First-principles data

Calculations on surface-bound Rh(c-C(CHCH3)CHCHCHCH) on Rh (100) with rev-vdW-DF2 (remark: an adsorbate's ring lies on the surface, and has nearly left its metal) yield a shortest bond from adsorbate Rh to surface Rh of 2.49 Å, a shortest bond from adsorbate C to surface Rh of 2.13 Å, a Rh-C bond length within the adsorbate of 2.06 Å and a longest C-C bond length within the adsorbate of 1.52 Å.